First-principles data

Ca3Pd (space group Pnma) by r²SCAN => average Ca Bader charge 1.04 e, average Pd Bader charge -3.11 e